Calculated properties

| Formula | Symmetry | System | Method | Surface formation energy [J/m²] |
|---|---|---|---|---|
| (1 1 1)-oriented intermetallic TaNi5Be2 surface | P4/mmm, tetragonal | no spin | DFT (r2SCAN) | 2.5 |